Mg2V2O7 (magnesium pyrovanadate) [C2/m] by r2SCAN meta-GGA -> directional harmonic mean hole mass ⟨1/mh*⟩⁻¹ 2.251 mₑ
Pb3ZnS3Te [R3m] by r2SCAN meta-GGA -> directional harmonic mean hole mass ⟨1/mh*⟩⁻¹ 0.492 mₑ
ordered ZnS0.25Se0.25Te0.5 [P3m1] by r2SCAN+SOC -> directional harmonic mean hole mass ⟨1/mh*⟩⁻¹ 0.257 mₑ
AlGa3SiO8 [Cm] by r2SCAN meta-GGA (remark: doubtful) -> directional harmonic mean hole mass ⟨1/mh*⟩⁻¹ 4.043 mₑ
Rb2KIrBr6 [Fm-3m] by r2SCAN meta-GGA -> directional harmonic mean hole mass ⟨1/mh*⟩⁻¹ 2.424 mₑ, ω_max(Γ) of the simulation cell 224.0 cm⁻¹
BeCdGe2P4 [I-4] by DFT-LDA -> directional harmonic mean hole mass ⟨1/mh*⟩⁻¹ 0.224 mₑ, enthalpy of mixing ΔH_mix from the I-42d end members CdGeP2 and BeGeP2 35.89 meV/atom
LiAgCl2 [I-42d] by DFT (PBEsol) -> directional harmonic mean hole mass ⟨1/mh*⟩⁻¹ 2.549 mₑ, modulus of rigidity (Hill average) 4.58 GPa, Hill-averaged Young's modulus 13.07 GPa, elastic modulus C11 33.52 GPa, elastic modulus C12 28.78 GPa
SnSc4S7 [P-3m1] by r2SCAN+rVV10 -> directional harmonic mean hole mass ⟨1/mh*⟩⁻¹ 1.315 mₑ
HHgCl3 [P-1] by rVV10 (remark: doubtful) -> directional harmonic mean hole mass ⟨1/mh*⟩⁻¹ 1.701 mₑ
ScBiO4 [P2/c] by HSE06 hybrid DFT (remark: doubtful) -> directional harmonic mean hole mass ⟨1/mh*⟩⁻¹ 2.236 mₑ
Ge4SeTe3 [Cmmm] by HLE17 (remark: doubtful) -> directional harmonic mean hole mass ⟨1/mh*⟩⁻¹ 0.057 mₑ
MgZn2F6 [P-31m] by vdW-DF-cx -> directional harmonic mean hole mass ⟨1/mh*⟩⁻¹ 2.121 mₑ, modulus of rigidity (Hill average) 40.22 GPa, Hill-averaged Young's modulus 106.0 GPa, elastic modulus C11 152.5 GPa, elastic modulus C12 79.04 GPa
Sn2H3Br [Cmcm] by DFT-LDA (remark: doubtful: the gap is so narrow that the bands may be inverted) -> directional harmonic mean hole mass ⟨1/mh*⟩⁻¹ 0.172 mₑ
BaNb2O6 [P4/mmm] by rev-vdW-DF2 (remark: doubtful) -> directional harmonic mean hole mass ⟨1/mh*⟩⁻¹ 1.397 mₑ
TlHSe [I4mm] by r2SCAN+rVV10 -> directional harmonic mean hole mass ⟨1/mh*⟩⁻¹ 0.408 mₑ
RbK2Ag3Sb2 [R-3m] by HLE16 -> directional harmonic mean hole mass ⟨1/mh*⟩⁻¹ 0.905 mₑ
NaAg3Cl3Br [P4/mmm] by AM05 -> directional harmonic mean hole mass ⟨1/mh*⟩⁻¹ 0.550 mₑ, ω_max(Γ) of the simulation cell 201.0 cm⁻¹, enthalpy of mixing ΔH_mix from the Pm-3m end members Na4Cl3Br and Ag4Cl3Br 4.513 meV/atom
SrSe4 [C2/c] by DFT (PBEsol) -> directional harmonic mean hole mass ⟨1/mh*⟩⁻¹ 0.555 mₑ
ordered KLi2As0.5Sb0.5 [Pmm2] by r2SCAN+SOC -> directional harmonic mean hole mass ⟨1/mh*⟩⁻¹ 0.406 mₑ
Cu2CaGeSe4 [I-42m] by DFT (PBEsol) -> directional harmonic mean hole mass ⟨1/mh*⟩⁻¹ 0.673 mₑ, modulus of rigidity (Hill average) 9.60 GPa, Hill-averaged Young's modulus 27.22 GPa, elastic modulus C11 81.82 GPa, elastic modulus C12 64.35 GPa
FrYSe2 [R-3m] by DFT (PBEsol) -> directional harmonic mean hole mass ⟨1/mh*⟩⁻¹ 0.426 mₑ, modulus of rigidity (Hill average) 22.97 GPa, Hill-averaged Young's modulus 57.52 GPa, elastic modulus C11 68.01 GPa, elastic modulus C12 19.33 GPa
RbNa2BN2 [I4/mmm] by WC -> directional harmonic mean hole mass ⟨1/mh*⟩⁻¹ 2.249 mₑ
Al3PAs2 [Cmc21] by AK13 -> directional harmonic mean hole mass ⟨1/mh*⟩⁻¹ 0.492 mₑ
BaIn2Te3Se [C2] by DFT (PBEsol) -> directional harmonic mean hole mass ⟨1/mh*⟩⁻¹ 0.380 mₑ, modulus of rigidity (Hill average) 14.41 GPa, Hill-averaged Young's modulus 36.16 GPa, ω_max(Γ) of the simulation cell 206.0 cm⁻¹, enthalpy of mixing ΔH_mix from the I422 end members BaIn2Te4 and BaIn2Se4 10.57 meV/atom, Poisson's ratio (Voigt–Reuss–Hill average) 0.255
GeIBr2 [C2/m] by MS1 -> directional harmonic mean hole mass ⟨1/mh*⟩⁻¹ 2.226 mₑ
ScIn3BN5 [R3m] by r2SCAN meta-GGA -> directional harmonic mean hole mass ⟨1/mh*⟩⁻¹ 0.501 mₑ
K2InI5 [C2] by r2SCAN meta-GGA -> directional harmonic mean hole mass ⟨1/mh*⟩⁻¹ 1.954 mₑ
KB3S5 [P1] by r2SCAN meta-GGA (remark: doubtful) -> directional harmonic mean hole mass ⟨1/mh*⟩⁻¹ 4.685 mₑ
Cs2GeP2 [Ibam] by HLE17 -> directional harmonic mean hole mass ⟨1/mh*⟩⁻¹ 1.270 mₑ
CdHg2Zn2S5 [R3m] by DFT (PBEsol) (remark: doubtful: the gap is so narrow that the bands may be inverted) -> directional harmonic mean hole mass ⟨1/mh*⟩⁻¹ 0.157 mₑ
La4Pd3PtBi4 [P-43m] by HSE06 hybrid DFT (remark: doubtful: the gap is so narrow that the bands may be inverted) -> directional harmonic mean hole mass ⟨1/mh*⟩⁻¹ 0.097 mₑ
Sr2ZrTiO6 [C2/m] by r2SCAN meta-GGA (remark: doubtful) -> directional harmonic mean hole mass ⟨1/mh*⟩⁻¹ 1.879 mₑ